the reaction CH3CH2I* → C2H5* + I* on Ru(0001) precovered with 0.6 cymene per nm², 1.59 nm² cell, cymene: p-cymene; rev-vdW-DF2 (remark: not checked against measurements); ΔE_rxn (species adsorbed separately): -1.53 eV
the reaction SiH3CH3* → SiH2CH3* + H* on Si-terminated NbSi2(10-12) precovered with 5.2 I per nm², 1.53 nm² cell; r2SCAN+rVV10//rev-vdW-DF2 (remark: not checked against measurements; the surface itself rearranges; an adsorbed state may be short-lived; the layer rearranges into a higher form than its reference, and a lower one may exist); ΔE_rxn (species adsorbed separately): -0.56 eV
PF* dissociation to F* and P* on the Si-terminated Mo5Si3(110) surface; RPBE//rev-vdW-DF2 (remark: not checked against measurements); ΔE_rxn (species adsorbed separately): -1.09 eV
CO2* → CO* + O* on Si-terminated tetragonal MoSi2(112) with 12.1 O/nm² preadsorbed, cell cross-section 1.24 nm^2; rev-vdW-DF2 (remark: not checked against measurements; the surface itself rearranges; the layer rearranges into a higher form than its reference, and a lower one may exist; the layer has a lower arrangement that the search missed; may include a further rebuilding of the surface); ΔE_rxn (species adsorbed separately): -0.39 eV
the reaction CH3CH2OH* → CH3CHOH* + H* on Mo(110) precovered with 10.7 O per nm², 1.12 nm² cell; r2SCAN+rVV10//rev-vdW-DF2 (remark: not checked against measurements; the layer rearranges into a lower form than its reference; the layer has a lower arrangement that the search missed); ΔE_rxn (species adsorbed separately): 0.07 eV
Ge(111) covered by 1 ML F (one per top Ge atom), etch step (*Ge)2GeF2 + Br(g) → (*Ge)GeBrF2 + *Ge• (Br• breaking the Ge-Ge back bond; once the site has reacted with 1 F2), 1.25 nm^2 surface supercell; HSE06-D3(BJ)//r2SCAN+rVV10 with a ωB97M-V cluster correction (remark: not checked against measurements; an adsorbed atom starts beneath the surface; its electronic state is in doubt; without the halogen atom's spin-orbit coupling); E(product) − E(separated reactants): -1.38 eV
the reaction OOH* → OH* + O* on Pt(111); RPBE//rev-vdW-DF2 (remark: not checked against measurements); ΔE_rxn (species adsorbed separately): -1.57 eV
elementary step TiBr4(ads) + SiH3(ads) → TiBr3(ads) + SiH3Br(ads) on Si/Ti-terminated C54 TiSi2(131) (a < b < c axis setting); optB88-vdW//rev-vdW-DF2 (remark: this method puts whole depositions too far uphill); ΔE_rxn (species adsorbed separately): 0.15 eV
the reaction Al(C2H5)I2* → AlI2* + C2H5* on Al/Cu-terminated θ-CuAl2(101); RPBE//rev-vdW-DF2 (remark: this method puts whole depositions too far uphill); ΔE_rxn (species adsorbed separately): 0.20 eV
bare (100) facet of MgO, ligand transfer O* + BBr3 → O-BBr2* + Br*, which hands Br to a top Mg atom (originally bonded to 5 O), 1.41 nm^2 surface supercell; ωB97M-V//r2SCAN+rVV10 (remark: not checked against measurements; the ligand ends on another atom); E(product) − E(separated reactants): -1.78 eV
reaction Si2H6* + F* → SiH3SiH2* + HF* on Si-terminated IrSi(011) (axes b < a < c) precovered with 5.1 F per nm², cell cross-section 1.57 nm^2; r2SCAN+rVV10//rev-vdW-DF2 (remark: not checked against measurements; an adsorbed state may be short-lived; it may split as it lands; the surface itself rearranges; the layer rearranges into a higher form than its reference, and a lower one may exist; a bond is so stretched that an adsorbate may be little more than its pieces); ΔE_rxn (species adsorbed separately): -1.84 eV
HCOOH* → HCOO* + H* on EtCp-precovered Ir(211) (1.6 EtCp/nm²), cell cross-section 1.82 nm^2; rev-vdW-DF2 (remark: not checked against measurements); ΔE_rxn (species adsorbed separately): -1.21 eV
reaction Ti(CH3)2Cp2* → Ti(CH2)(CH3)Cp2* + H* on Si/Ti-terminated Ti5Si3(0001); r2SCAN+rVV10//rev-vdW-DF2 (remark: this method puts whole depositions too far uphill; run without spin, with rev-vdW-DF2's change with spin added; the program warned about an electronic state; a bond is so stretched that an adsorbate may be little more than its pieces; an adsorbate's ring lies on the surface, and has nearly left its metal); ΔE_rxn (species adsorbed separately): -1.88 eV
reaction CH3N(C)CH2CH(CH3)O* + O* → CH3N(C)CH2C(CH3)O* + OH* on the Ni(111) surface; rev-vdW-DF2 (remark: not checked against measurements); ΔE_rxn (species adsorbed separately): 0.56 eV
H loss from N(CH3)2* to give CH3NCH2* and H* on the Si-terminated (110) facet of Mo3Si already carrying 8.9 C adatoms per nm², cell cross-section 1.35 nm^2; rev-vdW-DF2 (remark: not checked against measurements; the surface itself rearranges; may include a further rebuilding of the surface); ΔE_rxn (species adsorbed separately): 0.52 eV
the reaction Ni(iPr-amd)* → Ni(CH3CH(CH3)NC(CH3)NC(CH3)CH3)* + H* on Al-terminated Ni2Al3(10-11), iPr-amd: N,N'-diisopropylacetamidinate; optB88-vdW//rev-vdW-DF2 (remark: this method puts whole depositions too far uphill); ΔE_rxn (species adsorbed separately): -0.22 eV
reaction HfCp(NH)Cl* → HfCpCl* + NH* on Hf/N-terminated HfN(100); rev-vdW-DF2 (remark: this method puts whole depositions too far uphill); ΔE_rxn (species adsorbed separately): 1.60 eV
hydroxylated bixbyite In2O3(111) with 3.4×10¹⁴ cm⁻² bridging OH groups, reaction O-H* + Ti(NMe2)4 → O-Ti(NMe2)3* + HNMe2 (first ligand exchange), periodic surface cell, 1.78 nm²; RPBE//r2SCAN+rVV10 (remark: not checked against measurements; other bonds change too); ΔE_rxn from the separated reactants to the separated products: -0.25 eV; ΔE_rxn from the separated reactants to the adsorbed products, prior to desorption: 0.20 eV; E_des (product): -0.46 eV
hydroxylated wurtzite ZnO(0001), with 5.6 bridging OH per nm², reaction O-SnBr3* + H2O → O-SnBr2(OH)* + HBr (co-reactant's ligand exchange; following O-H* + SnBr4 → O-SnBr3* + HBr; the grafted Sn is bonded to one O and one OH of the surface), 1.08 nm² cell; r2SCAN+rVV10 (remark: not checked against measurements; other bonds change too; the polar slab has an unscreened field; the reference surface relaxed to a lower form); ΔE_rxn from the separated reactants to the separated products: 0.63 eV
CHCO* dissociation into CH* and CO* on Rh(100); rev-vdW-DF2 (remark: not checked against measurements); ΔE_rxn (species adsorbed separately): -1.21 eV
monoclinic HfO2(-111) with hydroxyl coverages of 2.3 OH/nm² (terminal) and 2.3 OH/nm² (bridging), reaction O-H* + WCl5 → O-WCl4* + HCl (first ligand exchange), periodic surface cell, 1.31 nm²; RPBE//r2SCAN+rVV10 (remark: not checked against measurements; a surface atom is also pulled from its site); reaction energy at the most stable site found, from separated reactants to separated products: -0.72 eV
a-SiO2 with 4.1 OH/nm², reaction O-H* + O-Fe(C5H5)* → (O)2Fe* + CpH (later ligand exchange; following O-H* + FeCp2 → O-Fe(C5H5)* + CpH; the grafted Fe is bonded to one O and one OH of the surface), periodic surface cell, 1.45 nm²; RPBE//r2SCAN+rVV10 (remark: not checked against measurements; may be largely strain; one patch of a glass that a learned potential made); reaction energy to the separated products: 0.67 eV
amorphous TiO2, reaction Ti-O + CH3OH → Ti-OCH3 + H-O of one molecule with one Ti-O bond, at one 1.96 Å bond picked as typical, with the attacked Ti bonded to 6 O, and the leaving O to 3 Ti at angles of 99° and 102° to the bond; PBE0-D3(BJ) on r2SCAN+rVV10 geometries (remark: the same calculation in r2SCAN+rVV10 missed its lab check on reaction energies; a learned potential made the glass; other bonds change too; the search is unsure in glasses with a metal; the attacked bond doesn't fully break); energy of reaction from the separated gas molecule and glass, negative when energetically favored: 2.82 eV
CH3O(a) → HCHO(a) + H(a) on the Al-terminated (100) face of NiAl; rev-vdW-DF2 (remark: not checked against measurements); ΔE_rxn (species adsorbed separately): -0.07 eV